First-principles data

Formula; Case; Method; Dipole moment [D]; Minimum harmonic wave number [cm-1]; Average Sb–Cl bond length [Å]
gaseous Sb2Cl10 (SMILES [Cl][Sb-]1([Cl])([Cl])([Cl])[Cl+][Sb-]([Cl])([Cl])([Cl])([Cl])[Cl+]1); from the crystal with space group P21/c, 4 formula units per primitive cell; rev-vdW-DF2; 0.00; 49; 2.438